LaZrTa3O11 (P6_322), (10-10)-oriented surface; r2SCAN meta-GGA; ionization energy 7.60 eV